First-principles data

* rhombohedral BaO₃Ti, Ru interstitial defect (Ruᵢ): hybrid DFT (HSE06) (remark: not converged with the cell's size; a lower state may be missing; less sure for a partly filled d or f shell; a charge may not be stable; an unsure finite-size correction; the carriers may be the host's own; the host's gap is unsure; this method missed its lab check) (+5/+6) thermodynamic transition level above the valence band edge 0.05 eV, (+5/+6) thermodynamic transition level below the conduction band edge 4.11 eV
* amorphous phase of In-Ga-Zn-O with 10:1:1 cation stoichiometry, O atom (neighbours Zn at 1.99 Å (which has 4 O), In at 2.10 Å (6 O), In at 2.11 Å (6 O), In at 2.21 Å (4 O); 2.76 Å from the defect) at an O vacancy holding one H (charge -1; as H on metal; the missing O was bonded to 4 In; nearest metals In at 2.0 Å, In at 2.0 Å, In at 2.5 Å, In at 2.5 Å and Zn at 3.4 Å): HSE06 on r2SCAN geometries (remark: such values missed their lab check; a learned potential made the glass; it may ionize in a larger cell; metals trap two of the electrons, and in HSE06 such forms are almost never as stable as charge +1) oxygen-17 quadrupolar coupling C_Q 1.79 MHz, quadrupolar asymmetry parameter ηQ 0.32
* 2-atom Ti nanocluster on β-Si₃N₄(101̄0) whose surface holds 4.5 NH₂ and 4.5 NH per nm², without surface reaction: r2SCAN+rVV10 (remark: this method missed its lab check; may include a change of the surface itself; rests on an intact structure that is metastable against reacting with the surface; the flat form isn't level) flat-lying to heaped or upright conversion energy 0.14 eV
* AlNTi₂ (P6₃/mmc), substitutional Os impurity at the Al site (Os_Al): optB86b-vdW on r2SCAN geometries (remark: not checked against measurements) defect formation energy of dissolved Os, chemical potentials fixed by bulk Os and bulk Al 0.76 eV
* rutile (O₂Ti), substitutional Cr impurity at the Ti site (Cr_Ti), charge 0, spin 1, about C2 symmetry, nucleus: Cr with 6 O at 1.76 to 2.08 Å, part of the defect and with the most spin: DD-PBE0 on HSE06 geometries (remark: not checked against measurements) ⁵³Cr quadrupolar coupling constant CQ 29.6 MHz
* clean W(110), C atom (in CH3Al; bonded to 3 H and Al) of the adsorbed product of the step AlMe2* → AlMe* + Me* (earlier: AlMe3 monomer dissociates at its bond to Me), adsorbed at an areal density of 0.88/nm²: PBEsol ΔSCF on r2SCAN+rVV10 geometries (remark: not checked against measurements; the product may have lower forms; a charge-transfer final state, so the main line may lie higher) ΔBE(C 1s) vs. C bonded to 3 H and Al in AlMe3(g) (adsorbate-free surface work function added) -1.14 eV
* α-cristobalite SiO₂(101) surface with 4.9 single silanol groups/nm², reaction O-AlMe2* + iPrOH → O-AlMe(OiPr)* + CH4 (co-reactant's ligand exchange; following O-H* + AlMe3 → O-AlMe2* + CH4; the grafted Al is bonded to one O and one OH of the surface), 1.63 nm² supercell: rev-vdW-DF2//r2SCAN+rVV10 (remark: r2SCAN+rVV10 missed its lab check on barriers) intrinsic activation energy (adsorbed state to transition state) 0.82 eV, E(TS) − E(separated reactants) -0.25 eV, backward activation energy from the adsorbed product complex 1.10 eV
* GaN, Mg–vacancy complex (Mg_Ga–V_Ga), net spin moment: 3 μB for charge -1, 2 μB for charge -2: DD-r2SCAN + one-dimensional multiphonon theory with HSE06 coupling (remark: the spin is unsure; the pair isn't bound at some charges; from an extrapolated curve; other routes probably dominate; such values missed their lab check badly, and real capture can be far faster) σn(T = 300 K) for direct multiphonon capture of an electron at a defect of charge -1 1.2e-23 cm²
* a-InGaZnO₄ (low density, 4.75 g/cc), O atom (neighbours In at 2.06 Å (which has 4 O), In at 2.16 Å (5 O), Zn at 2.16 Å (4 O), In at 2.34 Å (6 O); 2.42 Å from the defect) at an O vacancy (charge +2; the missing O was bonded to 2 In and 2 Zn; nearest metals Zn at 1.9 Å, Zn at 2.3 Å, In at 2.3 Å, In at 3.0 Å and Zn at 3.3 Å): LAK with a full core hole on r2SCAN geometries (remark: such values missed their lab check; a learned potential made the glass; the structure isn't a minimum in HSE06; includes a lasting rearrangement of the glass) defect-induced shift of the same atom's O K-edge onset -0.40 eV, defect-induced shift of the same atom's O K-edge absorption centroid -0.39 eV
* the reaction chd* → cyclo[CH2CHCHCHCHCH]* + H* on Ir(111) precovered with 1.9 (EtCp) per nm², 1.61 nm² cell, chd: 1,3-cyclohexadiene: optB88-vdW//rev-vdW-DF2 (remark: the same calculation in rev-vdW-DF2 missed its lab check on clean surfaces' barriers; the clean surface's cell may differ in width) change in transition-state energy from the clean surface, with both energies relative to the gas 0.40 eV
* gaseous Al(SiMe3)Cl2, name: dichloro(trimethylsilyl)aluminium: G0W0@ωB97X-D3(BJ)//ωB97X-D3(BJ) (remark: not checked against measurements) ionisation energy of occupied level 14, counted from the highest, degenerate levels grouped 23.2 eV, ionisation energy of occupied level 15, counted from the highest, degenerate levels grouped 24.8 eV
* Ta substituting for Ni at the Σ9 (221)[1-10] symmetric tilt grain boundary in CsCl-type NiAl, one solute atom per 0.74 nm²: DFT (PBEsol) (remark: not checked against measurements) impurity segregation energy at the most favourable site with respect to a substitutional lattice site in bulk NiAl (negative = exothermic) -1.29 eV
* monoclinic Ga₂O₃, Fe–Mg complex (Fe_Ga–Mg_Ga), charge +1, spin 3/2, on the Ga site with 6 O at a mean 2.00 Å and the Ga site with 6 O at a mean 2.00 Å, about C1 symmetry, nucleus: Mg with 6 O at 1.97 to 2.20 Å, part of the defect, 3.08 Å from the atom with the most spin: r2SCAN on HSE06 geometries (remark: the ground state is unsure; the isotropic part lacks core polarization) isotropic HFCC of magnesium-25 -0.54 MHz, anisotropic ²⁵Mg hyperfine coupling constant b (A∥ = a + 2b) -0.25 MHz
* surface reaction AlCl₃(ads) → AlCl₂(ads) + Cl(ads) on Al/Rh-terminated RhAl(110) with 15.8 Rh adatoms per nm², surface cell area 1.01 nm²: harmonic transition-state theory on r2SCAN+rVV10//rev-vdW-DF2 (remark: the same calculation in rev-vdW-DF2 missed its lab check on clean surfaces' barriers; an adsorbed state may be short-lived; may be too fast, as any rise to the separated fragments isn't counted) lg(k_fwd/s⁻¹) at 200 °C 11.3, lg(k_fwd/s⁻¹) at 300 °C 11.6, lg(k_fwd/s⁻¹) at 400 °C 11.7
* an O vacancy near the interface of SiO2 on 4H-SiC(1-100), 2.0 Å into the amorphous SiO2 from interface 1, at a site bonded to 2 Si: hybrid DFT (HSE06) (remark: one site in one model; one charge is only metastable; a nearby site is lower; a lower state of another sort isn't counted; the carrier is trapped on other atoms nearby; this method missed its lab check; includes rebonding) configuration-coordinate difference ΔQ between the 0 and -1 charge states 4.4 amu^½ Å
* gaseous Mo(CO)(N2), name: carbonyl(dinitrogen)molybdenum: binary-encounter-Bethe (BEB) theory on G0W0 levels//ωB97X-D3(BJ) (remark: not checked against measurements; a ground state's spin is unsure) total ionisation cross section σ_ion for 8 eV electrons 0.520 Å², total ionisation cross section σ_ion for 10 eV electrons 1.86 Å², total ionisation cross section σ_ion for 12 eV electrons 3.05 Å², total ionisation cross section σ_ion for 15 eV electrons 4.50 Å², total ionisation cross section σ_ion for 20 eV electrons 7.02 Å², total ionisation cross section σ_ion for 30 eV electrons 10.5 Å²
* Si(110) with an on-top H monolayer (one per top Si) plus an additional 3.2 HCl per nm², recoil ejection of Cl from the surface, 1.25 nm² slab at 0 K, outermost Cl launched along the outward normal, 1 bond to substrate Si: PBEsol on r2SCAN geometries (remark: the same calculation in r2SCAN missed its lab check on differences between elements' cohesive energies) unrelaxed removal energy of neutral Cl (all atoms fixed) 4.76 eV
* O-precovered Ru(0001) (0.25 ML, hcp sites, 2×2), Mo atom (bonded to 4 N, and to O and Ru of the surface) of intact adsorbed Mo(NtBu)2(NMe2)2, adsorbed at an areal density of 0.57/nm²: PBEsol ΔSCF on r2SCAN+rVV10 geometries (remark: its lab check passed, but had no case like this; its calibration, in a metal, may not carry over; less sure for a transition metal in a compound) binding energy of the Mo 3d5/2 photoemission line (zero at the Fermi level, calibrated using one measured line) 229.20 eV
* cubic O₃Y₂, substitutional Si impurity at the Y site (Si_Y), +2 charge state, spin-1/2, at the Y site with 6 O neighbors at an average distance of 2.28 Å, near-C1 symmetry: r2SCAN on HSE06 geometries summed spin population Σρ(O) 1.03 electrons, summed spin population Σρ(Si) 0.00 electrons, summed spin population Σρ(Y) -0.03 electrons
* reaction MoO2(acac)2* → MoO2(acac)* + acac* on Mo(110) precovered with 1.7 acac per nm², 1.75 nm² cell, acac: acetylacetonate: rev-vdW-DF2 (remark: the layer rearranges into a higher form than its reference, and a lower one may exist; the search may have missed a lower arrangement of the layer) length of the breaking Mo-O bond in the transition state 2.45 Å, magnitude of the TS imaginary frequency with the slab atoms held fixed 32 cm⁻¹, net charge on the adsorbate at the saddle point (Bader partitioning) -3.04 e, ZPE difference between transition state and initial state -0.07 eV
* amorphous oxide of In and Ga in the atomic ratio 1:2, O atom (bonded to 2 In and 1 Ga; 3.05 Å from the defect) at interstitial H (charge -1; as a hydroxyl; nearest metals Ga at 2.5 Å, Ga at 2.6 Å, In at 2.9 Å, In at 3.1 Å and Ga at 3.3 Å): DFT (r2SCAN) (remark: such values missed their lab check; a learned potential made the glass; it may ionize in a larger cell; metals trap two of the electrons, and in HSE06 such forms are almost never as stable as charge +1) oxygen-17 quadrupolar coupling C_Q -4.43 MHz, quadrupolar asymmetry parameter ηQ 0.79
* amorphous phase of In-Ga-Zn-O with 1:1:2 cation stoichiometry, O atom (bonded to 2 In and 2 Zn; 3.96 Å from the defect) at interstitial H (charge -1; as H on metal; nearest metals Zn at 1.6 Å, In at 1.9 Å, Ga at 2.5 Å, Ga at 3.0 Å and Ga at 3.4 Å): HSE06 on r2SCAN geometries (remark: such values missed their lab check; a learned potential made the glass; usually not the lowest form at this charge; includes a lasting rearrangement of the glass) oxygen-17 quadrupolar coupling C_Q -2.26 MHz
* the gas-phase protolysis Ta(CH3)3Cl2 + CH3SH → Ta(CH3S)(CH3)2Cl2 + CH4: PBE0-D3(BJ)//ωB97X-D3(BJ) (remark: the same calculation in ωB97M-V missed its lab check on activation energies) enthalpy of activation at 298 K (singlet pathway, from separated reactants) 42.8 kJ mol⁻¹
* MoF₆(ads) on Si-terminated t-MoSi₂(112) (F precoverage = 7.3 nm⁻²), surface cell area 1.24 nm²: optB88-vdW//rev-vdW-DF2 (remark: the same calculation in rev-vdW-DF2 missed its lab check on clean surfaces; the surface itself rearranges; the layer rearranges into a higher form than its reference, and a lower one may exist; may include a further rebuilding of the surface) adsorption energy, with more negative values meaning stronger binding -1.25 eV
* amorphous oxide of In and Zn in the atomic ratio 2:1, Zn atom (bonded to 4 O at 1.93 to 2.04 Å), non-defective cell, melt-quench realization 8: LAK on r2SCAN geometries (remark: such values missed their lab check; a learned potential made the glass) C_Q (e²qQ/h) of ⁶⁷Zn 33.3 MHz
* amorphous In-Ga oxide (In:Ga = 1:5), 60 Ga atoms, defect-free, quenched sample 8: DFT (r2SCAN) (remark: not checked against measurements; a learned potential made the glass) std dev of initial-state ΔBE(Ga 1s) over atomic sites 0.21 eV, lowest Ga 1s binding energy relative to the mean over Ga atoms (initial state) -0.46 eV, maximum initial-state Ga 1s binding-energy shift relative to the mean over these atoms 0.71 eV
* SiO₂ on polar-face GaN, Si atom (bonded to 3 O at 1.62 to 1.65 Å and 1 Ga at 2.48 Å; 1.7 Å from the defect's centre; 1.7 Å into the amorphous SiO2 from the interface at the Ga face (0001) of GaN) at an O vacancy (charge 0; 0.7 Å into the amorphous SiO2 from the interface at the Ga face (0001) of GaN) in a stack: hybrid DFT (HSE06) (remark: one small model of the interface) IAO partial charge on Si in the ground state 1.45 e
* fluorine substituting for oxygen in amorphous indium zinc oxide with In:Zn = 1:3, on a fourfold-coordinated O site with Zn (1.95, 1.98, 2.01 Å) and In (2.22 Å) neighbors in the pristine host: HSE06 (relaxed in HSE06) (remark: a learned potential made the glass; not checked against measurements; one site in one model) Fermi level, counted upwards from the conduction band minimum, at which the ion takes two electrons and parts into a neutral O vacancy and a distant ion (charge +1) 0.64 eV
* gaseous Co(OOH)(CO)3: r2SCAN-D4//ωB97X-D3(BJ) E(singlet) − E(triplet) 3.6 kJ mol⁻¹
* gaseous Pt(MeCp)HMe2, name: hydridodimethyl(methylcyclopentadienyl)platinum: binary-encounter-Bethe (BEB) theory on G0W0 levels//ωB97X-D3(BJ) (remark: not checked against measurements) total ionisation cross section σ_ion for 10 eV electrons 0.760 Å², total ionisation cross section σ_ion for 12 eV electrons 2.25 Å², total ionisation cross section σ_ion for 15 eV electrons 5.59 Å², total ionisation cross section σ_ion for 20 eV electrons 12.2 Å², total ionisation cross section σ_ion for 30 eV electrons 21.4 Å², total ionisation cross section σ_ion for 50 eV electrons 28.4 Å²
* amorphous phase of In-Ga-Zn-O with 2:1:1 cation stoichiometry, O atom (of a hydroxyl; neighbours In at 2.08 Å (which has 6 O), In at 2.29 Å (6 O), In at 2.51 Å (7 O); H at 0.982 Å; 0.98 Å from the defect) at interstitial H (charge +1; as a hydroxyl; nearest metals Zn at 2.5 Å, In at 2.5 Å, Ga at 2.7 Å, In at 2.7 Å and In at 2.9 Å): r2SCAN with half a core hole (remark: such values missed their lab check; a learned potential made the glass; includes a lasting rearrangement of the glass) defect-induced shift of the same atom's O K-edge onset 1.90 eV, defect-induced shift of the same atom's O K-edge absorption centroid 1.32 eV
* m-O₂Zr, substitutional Ga impurity at the Zr site (Ga_Zr), charge +2, spin 3/2, about C1 symmetry, nucleus: O with 1 Ga at 1.92 Å and 3 Zr at 2.22 to 2.47 Å, 3.25 Å from the atom with the most spin: hybrid DFT (HSE06) (remark: a lower, rearranged state exists) smallest-magnitude principal value of the ¹⁷O hyperfine tensor 0.12 MHz, intermediate-magnitude principal value of the ¹⁷O hyperfine tensor -0.18 MHz, principal component of A(¹⁷O) with the largest absolute value -8.71 MHz, core spin-polarisation contribution to A_iso(¹⁷O) 2.42 MHz